DFT results

We ran HISS on a near-interface hydrogen interstitial in a-Al2O3/bixbyite-In2O3(001) (d = 2.1 Å from interface 1 into a-Al2O3, bonding: 1 O (q = +1), 1 Al (q = -1)) (remark: one site in one model; one charge is only metastable; the same calculation in HSE06 missed its lab check) and found that its +1/-1 transition level above the VBM of bixbyite In2O3 is 4.80 eV.